Within LDA, CCaFO3Rb (P-6m2, no. 187) is found to have a calculated bandgap energy of 4.13 eV.

Within r2SCAN, CdSnTe2 (P4/mmm, no. 123) is found to have a calculated bandgap energy of 0.00 eV.